HSE06 predicts that V₂Cr₃NaSe₈ (#12) has a computed lowest direct bandgap of 0.56 eV.

HSE06 predicts that SeI₂ (#227) has a computed lowest direct bandgap of 1.68 eV, a computed energy gap including spin-orbit interaction of 0.51 eV and a computed minimum direct band gap with spin-orbit coupling of 1.61 eV.

HSE06 gives UIn₂Cl₆ (#14) a computed lowest direct bandgap of 3.00 eV.

HSE06 gives Cs2ThCl6 (P-3m1) a computed lowest direct bandgap of 6.34 eV, a computed energy gap including spin-orbit interaction of 6.29 eV and a computed minimum direct band gap with spin-orbit coupling of 6.29 eV.

HSE06 predicts that BiCuNiSe3 (P212121) has a computed lowest direct bandgap of 1.13 eV, a computed energy gap including spin-orbit interaction of 0.93 eV and a computed minimum direct band gap with spin-orbit coupling of 0.93 eV.

HSE06 predicts that LiCr2F6 (Pc) has a computed lowest direct bandgap of 2.63 eV.

r2SCAN+rVV10 predicts that C₂H₈MnN₁₀ (#4) has a computed lowest direct bandgap of 2.86 eV.

HSE06 gives Na₂MoO₆Se (#198) a computed lowest direct bandgap of 5.11 eV and a computed energy gap including spin-orbit interaction of 5.07 eV.

HSE06 predicts that Ca4V2O9 (P-3c1) has a computed lowest direct bandgap of 3.68 eV and a computed energy gap including spin-orbit interaction of 3.65 eV.

HSE06 predicts that Cs₂PCl₆ (#225) has a computed lowest direct bandgap of 1.07 eV.

HSE06 predicts that Ba₂FeHP₄O₁₄ (#1) has a computed lowest direct bandgap of 4.18 eV.

HSE06 gives U₂YCs₃Se₆ (#12) a computed lowest direct bandgap of 1.10 eV.